Simulation summary

According to r2SCAN on r2SCAN+rVV10 geometries, an N atom (bonded to N) of intact adsorbed N2 on pristine NiSi(010) in the Pnma setting with b as the smallest lattice parameter (surface concentration Γ = 0.89 nm⁻²) (remark: the thin slab distorts; the surface is metastable, as it has a lower form) has a Bader charge on N in the ground state of 0.18 e, a Bader charge of N with the core hole (hole charge included) of -0.63 e and a screening electrons gained by the adsorbate with the core hole (Bader count, which overstates charge transfer) of 0.99. According to HSE, an N-Ga3 dangling bond near the polar GaN/Si$_{3}$N$_{4}$ interfaces (Si$_{3}$N$_{4}$ on N-face GaN(000-1), 1.0 Å into GaN from interface 2, Fermi energy at the GaN valence band edge, with respect to H$_{2}$ molecules) (remark: one site in one model; not checked against measurements) has a defect formation energy at charge 0, measured from the H-passivated configuration of the site of 2.59 eV and a defect formation energy at charge -1, measured from the H-passivated configuration of the site of 3.91 eV. According to HSE06 (partly with r2SCAN force constants) + T-matrix and Boltzmann transport, B replacing As (BAs) in GaAs (charge state -2, free-carrier scattering neglected, defect concentration 1 × 10²⁰ cm⁻³) (remark: the same calculation in r2SCAN missed its lab check on dopants that give free carriers; the defect's scattering is probably a little low) has a κ$_{lat}$ at 300 K with the defect modeled as a pure force-constant perturbation of 37.3 W/(m·K). At the DFT-LDA level, polar orthorhombic HfO$_{2}$ (space group 29) with cation-site La at 6.25% and compensating O vacancies on 1.56% of the O sublattice (biaxially strained (-1%) (001) film, one Hf$_{30}$La$_{2}$O$_{63}$ special quasi-random supercell, monodomain state, direction 1 the long axis and direction 3 the polar axis, with P measured from fluorite) (remark: not checked against measurements) shows an e$_{33}$ of -1.31 C m⁻², an e$_{31}$ of -0.97 C m⁻², an e$_{32}$ of -1.40 C m⁻², an e$_{15}$ of -0.08 C m⁻² and an e$_{24}$ of 0.73 C m⁻². According to PBE0-D3(BJ)//ωB97X-D3(BJ), dissociative electron capture by gaseous ZrF$_{4}$ to give ZrF$_{3}$ + F⁻ (remark: not checked against measurements) has a thermochemical threshold at 0 K of 3.35 eV. At the r²SCAN level, interstitial H in CuAl2 (I4/mcm) (another low site, H next to 2 Al, 1.40 Å from the nearest ideal Al site) shows a minimum H-Al distance of 1.65 angstrom. According to r²SCAN, a Ga atom (neighbours O at 1.81, 1.85, 1.86 and 1.87 Å; nearest metal Zn at 2.75 Å; 4.11 Å from the defect) at an O vacancy (charge +1; the missing O was bonded to 1 Ga and 3 Zn; nearest metals Ga at 1.6 Å, Zn at 2.0 Å, Zn at 2.2 Å, Zn at 2.3 Å and Zn at 3.2 Å) in a-GaZnO (Ga:Zn = 1:2) (remark: a learned potential made the glass; this form is never the stable one in HSE06) has a s-orbital spin population in the atom's PAW sphere of 0.002 electrons, a p component of the local spin magnetization in the PAW sphere of 0.003 electrons and a d-orbital spin population in the atom's PAW sphere of 0.001 electrons. At the r2SCAN + Landauer transport level, the (30-34)[1-210] symmetric tilt grain boundary in hcp Ru (remark: this method missed its lab check; may not be converged) shows a specific resistance of 0.442 fΩ m², a mean probability of electron backscattering at the interface of 42.6 % and a Landauer conductance divided by cross-sectional area of 0.9645 ×10¹⁵ S/m².